With TPSS, we obtain for SrIr2O6 (space group P-31m) a total magnetic moment per atom of 0.22 Bohr magnetons per atom.